DFT results

rhombohedral silver orthoborate (Ag₃BO₃) (space group R-3c, rhombohedral), gap: HSE06, wavelength: 589, thickness: 500 / an independent-particle absorption spectrum (r2SCAN, shifted to HSE06's gap) / computed height of the onset of absorption above the band gap 0.86 eV / refractive index at 589 nm 2.23 / birefringence at 589 nm 0.132
orthorhombic calcium azide (Ca(N₃)₂) (space group Fddd, orthorhombic) / an independent-particle absorption spectrum (r2SCAN, shifted to HSE06's gap) / computed height of the onset of absorption above the band gap 0.54 eV / birefringence at 589 nm 0.738 / refractive index at 589 nm 1.98